First-principles data

Ti5Mo [P4/mmm, #123] by BLYP → density of states within about 0.2 eV of the Fermi level 2.127 states/eV per atom